Crystal; Space group; Case; Method; Remark; Result
LiAg3Pd2H4; Amm2; +1% uniaxial strain along [100]; MS2; -; D(E) averaged from about 0.2 eV below to about 0.2 eV above EF 0.125 states/eV per atom
CoPdGe; P4/nmm; keeping the TiPdGe lattice; AM05; -; "D(E) averaged from about 0.2 eV below to about 0.2 eV above EF 1.103 states/eV per atom; near-EF spin polarization -71.83 %; maximum site-projected spin moment 0.752 μB"
NbMnB; P-62m; -; PW91; doubtful; D(E) averaged from about 0.2 eV below to about 0.2 eV above EF 0.413 states/eV per atom
ScCd; Pm-3m; on the lattice of ScAg; r²SCAN; -; "D(E) averaged from about 0.2 eV below to about 0.2 eV above EF 0.822 states/eV per atom; mean magnitude of the group velocity on the Fermi surface 4.079 10⁵ m/s; Voigt–Reuss–Hill shear modulus 45.23 GPa; E_VRH 119.0 GPa; C11 132.4 GPa; C12 95.59 GPa"
SrZrCu4Si4; P4mm; on the lattice of SrZrPd4Si4; LDA; -; D(E) averaged from about 0.2 eV below to about 0.2 eV above EF 0.291 states/eV per atom
ZrHf3Si4; Pmm2; at 6 GPa; vdW-DF2; -; D(E) averaged from about 0.2 eV below to about 0.2 eV above EF 0.414 states/eV per atom
WMo3; C2/m; (010) in-plane biaxial strain of -0.5%; r²SCAN; -; "D(E) averaged from about 0.2 eV below to about 0.2 eV above EF 0.512 states/eV per atom; strain energy per atom 1.324 meV per atom; average in-plane stress (tensile positive) -2.429 GPa"
Ru3PtTiSi5; P4mm; keeping the Ru3PtNiSi5 lattice; PBE; -; D(E) averaged from about 0.2 eV below to about 0.2 eV above EF 0.313 states/eV per atom